First-principles data

Within r²SCAN+D3(BJ)-ATM, monoclinic ordered Hf0.5Zr0.5O2 (Pc) (remark: doubtful: it includes the strain energy of another functional's geometry) is found to have an E_mix (ref. HfO2 and ZrO2, both Pca21) of 0.026 meV atom⁻¹.